Computed values

With r²SCAN, we obtain for In4AlP5 (Imm2) (remark: without LO-TO splitting) a highest optical phonon frequency at Γ of 417 cm^-1.
With r2SCAN+D3(BJ), we obtain for Tl2TeSeO6F2 (Pm, No. 6) an average high-frequency dielectric constant of 3.872 and a polarization-averaged long-wavelength refractive index of 1.968.
With GGA-PBEsol, we obtain for Ga2AlP3 (I-4m2, No. 119) (+0.75% biaxial strain parallel to (001)) (remark: without LO-TO splitting) a highest optical phonon frequency at Γ of 439 cm^-1.
Calculations on WMoGa (I4mm) with r²SCAN (remark: doubtful) yield an intrinsic resistivity at 300 K of 64.8 uOhm cm.